According to DFT (r2SCAN), orthorhombic HfCoRhPt in Pmmm has an absorption of a small sphere in water (400 to 700 nm) of 8.0 μm²/μm³ and an absorption of a small sphere in water (700 to 1350 nm) of 4.2 μm²/μm³.